HSE06 run on Y2MgGe2 (P4/mbm) finished: calculated E_gap = 0.00 eV